Calculated properties

## InCl₃, 2D sheet
GGA-PBEsol results
electron effective mass: 0.75 m0